DFT results

r2SCAN+rVV10 run on H-passivated Ge(100)-2×1 surface made up of H–Ge–Ge–H dimers, gain peak (mostly the Ge-H stretch of GeH bonded to three Ge) in the infrared difference spectrum (after less before, reacting groups only, field normal to the surface, 20 cm-1 line width) of the step Ge-H* + Hf(NEtMe)4 → Ge-Hf(NEtMe)3* + HNEtMe, 1.3 nm² surface cell (remark: not checked against measurements; this method's intensities are noisy on Si and Ge, and weak ones by twofold or more; the product may have lower forms) finished: IR intensity gained per cell (single-line equivalent at equal height) = 42 km/mol
r2SCAN+rVV10 run on β-Si3N4(0001) with 6.0 NH2 and 6.0 NH per nm², gain peak (mostly the N-H stretch of hydrogen-bonded NH bonded to two Si) in the infrared difference spectrum (after less before, reacting groups only, field normal to the surface, 20 cm-1 line width) of the step N-H* + SiMe3(NMe2) → N-SiMe2(NMe2)* + CH4, 1.5 nm² cell (remark: not checked against measurements; the product may have lower forms) finished: IR intensity gained per cell (single-line equivalent at equal height) = 43 km/mol
r2SCAN+rVV10 run on clean (2 × 1) Si(001) surface, gain peak (mostly the Si-H stretch of SiH bonded to three Si) in the infrared difference spectrum (after less before, reacting groups only, field normal to the surface, 20 cm-1 line width) of the step SnH4(g) → SnH3* + H* (at the two atoms of one dimer (bare Si and bare Si)), 2.4 nm² surface cell (remark: not checked against measurements; this method's intensities are noisy on Si and Ge, and weak ones by twofold or more; the product may have lower forms) finished: IR intensity gained per cell (single-line equivalent at equal height) = 11 km/mol
r2SCAN+rVV10 run on amorphous SiO2 with a surface OH density of 4.1 nm⁻², gain peak (mostly the rock of CH3 bonded to N; the lower in wavenumber of 2 such) in the infrared difference spectrum (after less before, reacting groups only, field normal to the surface, 20 cm-1 line width) of the step O-H* + SiMe3(NMe2) → O-SiMe2(NMe2)* + CH4, 1.5 nm² surface cell (remark: not checked against measurements; one small patch, and a learned potential made the glass; noisy force constants; the product may have lower forms) finished: IR intensity gained per cell (single-line equivalent at equal height) = 31 km/mol
r2SCAN+rVV10 run on hydroxyl-covered (0001) face of alpha-Al2O3 with 15.3 bridged OH groups/nm², gain peak (mostly the antisymmetric deformation of CH3 bonded to C) in the infrared difference spectrum (after less before, reacting groups only, field normal to the surface, 20 cm-1 line width) of the step O-H* + Hf(MeCp)2Me(OMe) → O-Hf(MeCp)2(OMe)* + CH4, 1.4 nm² surface cell (remark: not checked against measurements; the product may have lower forms) finished: IR intensity gained per cell (single-line equivalent at equal height) = 11 km/mol
r2SCAN+rVV10 run on OH-covered monoclinic HfO2(-111) (2.3 terminal OH nm⁻², 2.3 bridging OH nm⁻²), gain peak (mostly the symmetric C-H stretch of CH3 bonded to Si) in the infrared difference spectrum (after less before, reacting groups only, field normal to the surface, 20 cm-1 line width) of the step O-H* + SiMe3Cl → O-SiMe3* + HCl, 1.3 nm² surface cell (remark: not checked against measurements; the product may have lower forms) finished: IR intensity gained per cell (single-line equivalent at equal height) = 1.6 km/mol